Calculated properties

## ScHf₂In₃ (space group P4/mmm)
r2SCAN results
net moment: 0.00 μB per atom